θ-TaN(0001), with a full layer of NH in the places of the next N, reaction N-H* + MoO2Cl2 → N-MoOCl2(OH)*, 0.89 nm² cell, gas at 10 Pa
functional: transition-state theory on optB88-vdW//r²SCAN+rVV10
remark: r2SCAN+rVV10 missed its lab check on sticking probabilities; a structure isn't fully relaxed; its electronic state is in doubt
log10(k_rev/s⁻¹) at 250 °C: -0.4